SrRbSb (#62) was studied in HSE06+D3, where its magnetization M equals 0.0 μB per atom.
Sr(N3)2 (Fddd) (compare: mixture) was studied in PBEsol against the same mixture, where its ΔE vs. competing-phase mixture (PBEsol) equals 4 meV per atom.
BaSeS (#9) was studied in r2SCAN+rVV10, where its computed smallest direct gap equals 1.49 eV.
InBa$_6$N$_2$ (#187) was studied in r2SCAN, from the Fermi surface, where its average Drude plasma frequency equals 1.64 eV.
Within r²SCAN, magnesium orthotellurate (Mg$_3$TeO$_6$) (#148) is found to have an electron effective mass of 0.46 m₀.
Within r²SCAN, ZnNa$_6$O$_4$ (#186) is found to have a D$_{calc}$ of 3.11 g/cm³, a decomposition energy (negative if stable) of -7 meV per atom and a cohesive energy per atom of 3.22 eV/atom.
CsSn3 (P63/mmc) was studied in r²SCAN, where its V/N equals 40 Å³ per atom.
Within r²SCAN, Li2HgGa (F-43m) is found to have a V/N of 16 Å³ per atom.